Calculated properties

According to DFT (r2SCAN), H interstitial in 3:1:2 (In:Hf:Zn) amorphous In-Hf-Zn oxide (charge -1, as a hydroxyl whose O is bonded to Zn at 2.13 Å, In at 2.17 Å, In at 2.21 Å, with the next O 2.45 Å from H) (remark: a learned potential made the glass; this method's wavenumbers just missed their lab check) has a harmonic vibrational frequency of the O-H stretch of 3449 1/cm, a bond length d(O-H) of 0.975 Å and a Bader charge of H of 0.50 e.

At the DFT (r2SCAN) level, H interstitial in 4:1:1 (In:Ga:Zn) amorphous In-Ga-Zn oxide (charge +1, as a hydroxyl whose O is bonded to In at 2.09 Å, In at 2.19 Å, with the next O 1.97 Å from H) (remark: a learned potential made the glass; this method's wavenumbers just missed their lab check) shows a harmonic vibrational frequency of the O-H stretch of 3512 1/cm, a bond length d(O-H) of 0.976 Å and a Bader charge of H of 0.60 e.

According to DFT (r2SCAN), interstitial hydrogen in amorphous indium tungsten oxide (In:W = 14:1) (charge -1, as a hydroxyl whose O is bonded to In at 2.18 Å, In at 2.20 Å, In at 2.63 Å, with the next O 1.73 Å from H) (remark: a learned potential made the glass; this method's wavenumbers just missed their lab check) has a harmonic vibrational frequency of the O-H stretch of 3231 1/cm, a bond length d(O-H) of 0.988 Å and a Bader charge of H of 0.60 e.

According to DFT (r2SCAN), H interstitial in 3:1:2 (In:Mg:Zn) amorphous In-Mg-Zn oxide (charge +1, as a hydroxyl whose O is bonded to In at 2.18 Å, In at 2.19 Å, Mg at 2.38 Å, with the next O 1.64 Å from H) (remark: a learned potential made the glass; this method's wavenumbers just missed their lab check) has a harmonic vibrational frequency of the O-H stretch of 3056 1/cm, a bond length d(O-H) of 0.997 Å and a Bader charge of H of 0.59 e.

According to DFT (r2SCAN), interstitial hydrogen in amorphous indium aluminum oxide (In:Al = 2:1) (charge +1, as a hydroxyl whose O is bonded to In at 2.16 Å, In at 2.22 Å, In at 2.37 Å, with the next O 1.75 Å from H) (remark: a learned potential made the glass; this method's wavenumbers just missed their lab check) has a harmonic vibrational frequency of the O-H stretch of 3328 1/cm, a bond length d(O-H) of 0.983 Å and a Bader charge of H of 0.62 e.

At the DFT (r2SCAN) level, interstitial H in amorphous Ga-Sn-Zn oxide (Ga:Sn:Zn = 1:2:4) (charge -1, as a hydroxyl whose O is bonded to Ga at 1.84 Å, Zn at 2.04 Å, with the next O 1.68 Å from H) (remark: a learned potential made the glass; this method's wavenumbers just missed their lab check) shows a harmonic vibrational frequency of the O-H stretch of 3039 1/cm, a bond length d(O-H) of 0.999 Å and a Bader charge of H of 0.61 e.

According to DFT (r2SCAN), H interstitial in 1:1:1 (In:Ga:Mg) amorphous In-Ga-Mg oxide (charge -1, as a hydroxyl whose O is bonded to Ga at 2.05 Å, Mg at 2.06 Å, Mg at 2.29 Å, In at 2.47 Å, with the next O 2.03 Å from H) (remark: a learned potential made the glass; this method's wavenumbers just missed their lab check) has a harmonic vibrational frequency of the O-H stretch of 3601 1/cm, a bond length d(O-H) of 0.971 Å and a Bader charge of H of 0.59 e.